Simulation summary

Q: What does DFT-PBEsol give for Pd2B [Pnnm] (remark: not checked against measurements)?
A: The λ is 0.300, the λ_tr (∥ a) is 0.313, the transport electron-phonon coupling constant λ_tr along b is 0.330, the transport electron-phonon coupling constant λ_tr along c is 0.349 and the ω_log is 14.0 meV.